Simulation summary

Compound & Space group & System & Theory & Remark & Result \\
\hline
MnLi$_2$GeO$_4$ & Pmn2$_1$ & - & r2SCAN+U & - & computed direct band gap 3.02 eV \\
Ba2ZnSe3 & Pnma & - & HSE06 & - & computed direct band gap 2.62 eV; computed band gap with SOC 2.48 eV \\
InTmRa$_2$Se$_5$ & Cmc2$_1$ & - & HSE06 & 4f levels left out & computed direct band gap 2.05 eV \\
Ti$_5$ZrMg$_4$O$_{16}$ & P1 & no spin & r2SCANh & - & computed direct band gap 4.41 eV; ρ$_{calc}$ 3.91 g/cm^3 \\
Na$_2$HoWO$_8$P & Ibca & - & HSE06 & 4f levels left out & computed direct band gap 6.47 eV; computed band gap with SOC 6.42 eV \\
AgCdGaTe3 & Cc & - & r2SCAN+rVV10 & - & computed direct band gap 0.66 eV \\
Sr$_3$Ga$_3$Ge$_2$NbO$_{14}$ & P321 & - & HSE06 & - & computed direct band gap 5.23 eV \\
BaSn2P2 & R-3m & - & HSE06 & - & computed direct band gap 0.22 eV \\